Computed values

Q: What does r²SCAN give for in-plane migration of the substitutional Cu plus Al-site vacancy pair along the Σ3 (111)[1-10] symmetric tilt boundary of IrAl with the CsCl structure (remark: not checked against measurements)?
A: The migration barrier (along [1-10]) is 1.12 eV, the migration barrier (along [11-2]) is 1.12 eV, the migration barrier in the easiest direction minus the bulk's is -1.49 eV and the migration barrier in the easiest direction minus the bulk's, plus the segregation energy is 1.15 eV.

Task: estimate the r²SCAN+rVV10 result for the hydroxylated MgO(111) surface (13.1 bridging OH per nm²) after adsorption of 2.2 HCl per nm² (surface unit cell of 0.92 nm²) (remark: from a provisional projection).
Answer: mean H-Cl ICOHP (added H bonded to 1 Cl) -5.98 eV and mean H-Cl bond order ICOBI (added H bonded to 1 Cl) 0.66

Q: What does r²SCAN give for interstitial H in amorphous In-Si-Zn oxide (In:Si:Zn = 3:1:2) (charge +1, as a hydroxyl whose O is bonded to In at 2.10 Å, In at 2.16 Å, with the next O 1.98 Å from H) (remark: a learned potential made the glass; this method's wavenumbers just missed their lab check)?
A: The harmonic O-H stretch wavenumber is 3415 cm-1, the O-H bond length is 0.982 Å and the Bader charge of H is 0.60 e.

Task: estimate the rev-vdW-DF2 result for an ordered monolayer of the thiol C7H8S (R-SH → RS* + H*, R = benzyl, H* on a surface anion) on pristine (0001) face of the α polymorph of Al2O3 (5.11 molecules/nm², 2 per cell).
Answer: mean number of bonds to the surface 1 per molecule and mean bond length from the molecule's S to the surface's Al 2.21 Å

Task: estimate the rev-vdW-DF2//r²SCAN+rVV10 result for the reaction Hf(Me2amd)2* + H(Me2amd)(g) → Hf(Me2amd)3* + H* (on O) (Me2amd = N,N'-dimethylacetamidinate) at a top Hf atom (originally bonded to 6 O) on clean (-111) facet of m-HfO2 (surface unit cell of 1.31 nm²) (remark: not checked against measurements; a state may be metastable; crowded by its periodic images; the last uptake includes an O atom's return to its site).
Answer: reaction energy of the ligand's uptake -0.07 eV

Q: What does DD-PBE0 on r²SCAN geometries give for an interstitial W atom in phosphosilicate glass with P/Si ratio 1/8 (charge state 0, averaged over cells) (remark: not checked against measurements; the glass is a bond-switching model; a lower path may be missing; an electronic state is unsure)?
A: The barrier to migrate 10 Å from its lowest site is 4.75 eV.

Q: What does r²SCAN give for an O atom (bonded to 4 In at 2.16 to 2.25 Å) in non-crystalline In–Ga–Zn oxide with [In]:[Ga]:[Zn] = 3:2:1 (sample 4, generated by quenching, no defect introduced) (remark: such values missed their lab check; a learned potential made the glass)?
A: The quadrupole coupling C_Q of ¹⁷O is 3.16 MHz and the field-gradient asymmetry η is 0.63.

Task: estimate the PBEsol on r²SCAN geometries result for Pt migration by the vacancy mechanism in CoSi2 (space group Fm-3m) (starting from Pt on Si's site and a vacancy of Si, whose lowest pair has Pt moved to Co's site) (remark: the same calculation in r2SCAN missed its lab check; a structure wasn't relaxed in its final electronic state; an upper bound).
Answer: activation energy of diffusion at a fixed vacancy concentration 0.97 eV

Task: estimate the GGA-PBEsol result for intergranular diffusion of Ti along the Σ5 (210)[001] symmetrical tilt boundary in fcc Al (remark: the same calculation in r2SCAN missed its lab check; may depend on the cell's width).
Answer: migration barrier of the pair of substitutional Ti and a vacancy on Al sites (along [001]) 1.00 eV, migration barrier of the pair of substitutional Ti and a vacancy on Al sites (along [1-20]) 1.10 eV, migration barrier of the Ti interstitial or interstitialcy (along [001]) 1.08 eV and migration barrier of the Ti interstitial or interstitialcy (along [1-20]) 1.46 eV

Q: What does HSE give for Re on Zr's site in ZrO2 (space group Pca21) (remark: spin-orbit coupling matters here, and is left out; less sure for a partly filled d or f shell; an unsure finite-size correction; the host's gap may be too narrow)?
A: The transition level above valence band (-3/-5) is 4.80 eV and the transition level below conduction band (-3/-5) is 0.73 eV.

Q: What does HSE06 ΔSCF on r²SCAN geometries give for an O atom (neighbours Zn at 1.94 Å (which has 3 O), Ga at 1.94 Å (4 O), Ga at 1.97 Å (4 O), Zn at 2.37 Å (4 O); 2.0 Å from the defect) at an O vacancy (charge +2; the missing O was bonded to 2 Ga and 1 Zn; nearest metals Ga at 1.6 Å, Ga at 2.0 Å, Zn at 2.4 Å, Ga at 3.3 Å and Zn at 3.3 Å) in non-crystalline In–Ga–Zn oxide with [In]:[Ga]:[Zn] = 1:3:6 (remark: not checked against measurements; a learned potential made the glass; includes a lasting rearrangement of the glass; without the cell's charged background, about 0.2 eV higher per unit of positive charge)?
A: The core-level O 1s binding-energy shift (relative to its element's mean in the defect-free film) is 1.11 eV.

Q: What does binary-encounter-Bethe (BEB) theory on G0W0 levels//ωB97X-D3(BJ) give for gaseous BMe2Et (name: ethyldimethylborane) (remark: not checked against measurements)?
A: The total electron-impact ionization cross section at 100 eV is 14.2 Å², the total electron-impact ionization cross section at 200 eV is 11.1 Å², the total electron-impact ionization cross section at 500 eV is 6.38 Å² and the total electron-impact ionization cross section at 1000 eV is 3.84 Å².

Task: estimate the r²SCAN on r²SCAN+rVV10 geometries result for a surface O atom (bonded to 3 Hf, and to Si of the adsorbate; 1.0 Å below the adsorbate-free surface's top heavy atom) beside reacted SiBr4 (split into Br3Si (on Hf and O) and Br (on Hf)) on hydroxylated monoclinic HfO2(-111), with 2.3 terminal OH and 2.3 bridging OH per nm² (coverage 0.76 per nm²) (remark: other products may be lower).
Answer: Bader charge of O (ground state) -1.50 e and Bader charge of O (with the core hole, counting its charge) -0.91 e

Q: What does r²SCAN on r²SCAN+rVV10 geometries give for a C atom (in CO; bonded to O, and to 4 Cu of the surface) of reacted W(CO)6 (split into C5O5W (on Cu) and CO (on Cu)) on adsorbate-free Cu (100) facet (coverage 0.99 × 10¹⁴ cm⁻²) (remark: other products may be lower)?
A: The Bader charge of C (ground state) is 0.58 e, the Bader charge of C (with the core hole, counting its charge) is -0.12 e and the adsorbate's gain of Bader electrons with the core hole (which overstates the charge transfer) is 1.19.

Q: What does harmonic transition-state theory on RPBE//rev-vdW-DF2 give for the reaction Ta(CH3)(NH)Cl2* → Ta(CH3)Cl2* + NH* on N-terminated ε-TaN(10-11) (remark: the saddle has no imaginary mode on a rigid slab; the barrier may be far too high, as the path may not begin at the reactant's lowest pose)?
A: The log10 of the forward rate constant in s⁻¹ (200 °C) is 1.9, the log10 of the forward rate constant in s⁻¹ (300 °C) is 3.7, the log10 of the forward rate constant in s⁻¹ (400 °C) is 5.0 and the log10 of the backward rate constant in s⁻¹ (300 °C, per site at unit coverages) is 4.2.

Q: What does r²SCAN+rVV10 give for the band of the rock of CH3 bonded to N (the highest in wavenumber of 3 such; 3 modes per cell) at the reacting site after the step HfCp(NMe2)3 → Hf(C5H5)(NMe2)2* + NMe2* on Si(100)-p(2×2) (clean, buckled dimers) (1.2 nm² supercell) (remark: not checked against measurements; the product may have lower forms)?
A: The infrared intensity (per cell, field normal to the surface) is 8.6 km/mol.

Task: estimate the optB88-vdW//rev-vdW-DF2 result for CH3N(CH)CH3* → N(CH3)2* + CH* on the Al/Cu-terminated θ-CuAl2(101) surface (remark: the same calculation in rev-vdW-DF2 missed its lab check).
Answer: activation barrier from the adsorbed reactant 0.85 eV

Task: estimate the ωB97M-V//r²SCAN+rVV10 result for the reaction Ti(HCOO)* + 3 F* → Ti vacancy + TiF3(HCOO)(g) at a top Ti atom (originally bonded to 4 O and 2 F) on anatase TiO2(101) covered with 10.3 F per nm² (surface unit cell of 1.16 nm²) (remark: not checked against measurements).
Answer: desorption energy of the etch product 3.59 eV

Q: What does RPBE//r²SCAN+rVV10 give for the removal of one surface atom as GeF2(g) on Ge(100)-(2×1) with one OH and one H on each dimer, all OH on the same side of the dimer row, after replacing 2.3 OH per nm² by F (surface unit cell of 1.28 nm²) (remark: not checked against measurements; an upper bound)?
A: The removal energy (at the easiest site found, with any ligands taken from the surface) is 2.28 eV.

Task: estimate the DD-PBE0 on HSE06 geometries result for the (C_Si–Al_Si) defect complex in 3C-SiC (3C polytype, charge 0, spin 1/2, about Cs symmetry, nucleus: Al with 4 C at 1.95 to 2.19 Å, part of the defect, 2.19 Å from the atom with the most spin).
Answer: quadrupole coupling eQVzz/h of ²⁷Al 16.7 MHz and net spin on the atom (in its Voronoi cell) 0.051 electrons

Q: What does HSE06 on r²SCAN geometries give for a Ga atom (bonded to 4 O at 1.82 to 1.86 Å) in amorphous Ga2O3 (defect-free, quenched sample 5) (remark: such values missed their lab check; a learned potential made the glass)?
A: The quadrupole coupling C_Q of ⁷¹Ga is 11.8 MHz.

Q: What does HSE06 on r²SCAN geometries give for an In atom (bonded to 5 O; to 6 O without the defect; 2.02 Å from the defect) at an O vacancy (charge +2; the missing O was bonded to 1 In, 2 Ga and 1 Zn; nearest metals In at 2.0 Å, Ga at 2.0 Å, Zn at 2.2 Å, Ga at 2.4 Å and Ga at 3.4 Å) in non-crystalline In–Ga–Zn oxide with [In]:[Ga]:[Zn] = 2:3:1 (remark: such values missed their lab check, which had only other elements; a learned potential made the glass; includes a lasting rearrangement of the glass; the sign means little, as η is near 1)?
A: The quadrupole coupling C_Q of ¹¹⁵In is 121 MHz.

Task: estimate the HSE06-D3(BJ)//r²SCAN+rVV10 result for the reaction Sc* + 3 F* + 3 H2O(g) → Sc vacancy + Sc(OH)3(g) + 3 HF(g) at a top Sc atom (originally bonded to 5 F) on (100) ScF3 at the fivefold site (surface unit cell of 1.62 nm²) (remark: r2SCAN+rVV10 missed its lab check on which materials etch; includes a rearrangement of the surface; the vacancy's form may be peculiar to r2SCAN+rVV10).
Answer: overall reaction energy per atom removed 7.64 eV

Task: estimate the ωB97X-D3(BJ) result for the reaction of BCl2F with HF to form BClF2 and HCl in the gas phase.
Answer: B-F distance (new bond in the first product) 1.32 Å, B-F Mayer bond order (new bond in the first product) 1.26, Hirshfeld charge on the B in the first product 0.34 e, H-Cl distance (new bond in the second product) 1.28 Å and H-Cl Mayer bond order (new bond in the second product) 0.99

Task: estimate the RPBE//rev-vdW-DF2 result for MoF5* on Si-precovered Mo(110), 10.7 Si nm⁻² (1.12 nm² surface supercell) (remark: the same calculation in rev-vdW-DF2 missed its lab check on clean surfaces; a ligand has nearly left the adsorbed molecule; an adsorbed state may be short-lived; it may split as it lands).
Answer: change in adsorption energy from the clean surface (positive if weaker) 0.95 eV

Q: What does HSE06 on r²SCAN geometries give for an O atom (neighbours Ga at 1.83 Å (which has 4 O), Ga at 1.89 Å (3 O), Zn at 1.98 Å (4 O); 2.81 Å from the defect) at interstitial H (charge -1; as H on metal; nearest metals Ga at 1.6 Å, Zn at 2.9 Å, Zn at 3.1 Å, Ga at 3.2 Å and Zn at 3.4 Å) in a-GaZnO (Ga:Zn = 1:2) (remark: such values missed their lab check; a learned potential made the glass; usually not the lowest form at this charge)?
A: The quadrupole coupling C_Q of ¹⁷O is 6.10 MHz and the field-gradient asymmetry η is 0.53.

Task: estimate the r²SCAN+rVV10 with HSE06 band edges result for Si_Te in Bi3SbTe6 (space group R-3m, rhombohedral) (ordered alloy, 3-fold Bi-coordinated 6c site, mean host bond length 3.07 Å) (remark: a charge may not be stable; this method missed its lab check).
Answer: highest stable charge 4 e

Q: What does HSE06 on r²SCAN geometries give for Ag_i diffusion in V2N (space group P-31m, trigonal) (remark: not checked against measurements; a hybrid on so coarse a k-mesh is unreliable in a metal)?
A: The migration barrier (within the (001) plane) is 2.13 eV.

Q: What does r²SCAN + harmonic transition-state theory give for I_i diffusion in Ni2Al3 (space group P-3m1, trigonal) (I on the Al site with that atom kicked out in the ground state, along the fastest diffusion direction, [001]) (remark: not checked against measurements; the lowest interstitial has a host atom off its site, which may take a high barrier to reach; in the undisturbed crystal it would dissolve less, bind to vacancies much more strongly and perhaps move faster; one saddle of the network is mostly a move of host atoms, with an assumed prefactor; most of the impurity would be trapped at vacancies, so a measured diffusivity would be lower; reaching this path from the most stable site may cost more)?
A: The log10 of the diffusivity in m²/s (100 °C) is -27.4, the log10 of the diffusivity in m²/s (400 °C) is -18.4, the log10 of the diffusivity in m²/s (800 °C) is -14.3, the activation energy of diffusion (Arrhenius slope at 400 °C) is 1.48 eV and the log10 of the diffusion prefactor D0 in m²/s (400 °C) is -7.3.

Q: What does ωB97M-V/C-PCM//B3LYP-D4 give for the reaction SiF3-SiH2SiH3 + HF2⁻ (Si-Si cleavage, aqueous, Si cluster model) (extra explicit waters: 3, etchant: 1 M, mechanism: associative) (remark: this method missed its lab check)?
A: The Gibbs energy of the reactant complex relative to the separated reactants (25 °C) is 23.1 kJ/mol, the Gibbs energy of the first intermediate relative to the separated reactants (adduct, 25 °C) is -12.0 kJ/mol, the Gibbs energy of the second transition state relative to the separated reactants (Si-F forms and H transfer, 25 °C) is 8.8 kJ/mol, the Gibbs energy of the second intermediate relative to the separated reactants (adduct, 25 °C) is 1.1 kJ/mol, the Gibbs energy of the third transition state relative to the separated reactants (Si-Si breaks and H transfer, 25 °C) is 46.9 kJ/mol and the Gibbs energy of the product complex relative to the separated reactants (25 °C) is -147.5 kJ/mol.

Q: What does TASK on r²SCAN geometries give for InAlP2 (P-4m2) with C on 12.5% of the In sites (1.4×10²¹ cm⁻³) (ordered alloy, periodic array of neutral dopants, at the undoped r2SCAN lattice, site symmetry m, no spin-orbit coupling) (remark: not checked against measurements; another form is close in energy, and other methods may prefer it; one dopant per cell can't show mixed charge states)?
A: The number of free carriers per dopant in the host's bands is 0.00.

Q: What does DLPNO-CCSD(T)/CBS//B3LYP-D4 plus ωB97M-V/SMD solvation give for the aqueous cleavage of the Si-C bond of Si(OH)3-CH3 (a cluster model of a low-k organosilicate) by acid hydrolysis with H3O⁺ (2 further explicit waters, etchant at 1 mol/L, dissociative path) (remark: this method missed its lab check; in ωB97M-V/SMD it lies below a neighboring minimum, so is no barrier from that side; probably too high, as the hydronium must stay beside the bond)?
A: The Gibbs energy of the second transition state relative to the separated reactants (H transfer, 25 °C) is 139.6 kJ/mol.